formula; symmetry; system; theory; remark; result
β-Ga2O3; C2/m; O–O defect pair (O_i–O_i), charge +1, spin 1/2, about C1 symmetry, nucleus: O with 1 O at 1.31 Å and 1 Ga at 2.02 Å, part of the defect and with the most spin; r2SCAN on HSE06 geometries; "this charge is never the stable one; in a test radical the isotropic part was over 25% off the all-electron value"; "isotropic ¹⁷O hyperfine coupling a -70.2 MHz; axial ¹⁷O hyperfine coupling b (A∥ = a + 2b) -88.2 MHz"
isolated neutral Ga–Tl atom pair; -; lowest-lying state found, measured from the free-atom dissociation limit; scalar-relativistic MP2; "not checked against measurements; lacks spin-orbit coupling, which matters here"; "interaction energy (1.8 Å apart) 4.991 eV; interaction energy (2 Å apart) 1.277 eV; interaction energy (2.2 Å apart) -0.378 eV; interaction energy (2.4 Å apart) -1.023 eV"